DFT results

[BEEF-vdW on rescaled rev-vdW-DF2 geometries] single platinum atom substituted into the molybdenum lattice 2.1 Å beneath the (110) face (remark: the same calculation in rev-vdW-DF2 missed its lab check on pure metals): substitution energy of Pt for Mo relative to bulk Pt and bulk Mo = 0.43 eV, ΔE_seg (this site minus the equivalent site at 4.4 Å depth) = 0.03 eV
[rev-vdW-DF2] single Ti_Si defect 4.4 Å beneath the Si-terminated (111) surface of C54-TiSi2, axes a < b < c (remark: this method missed its lab check on pure metals; the clean surface is partly reconstructed): substitution energy of Ti for Si relative to bulk Ti and bulk Si = 0.78 eV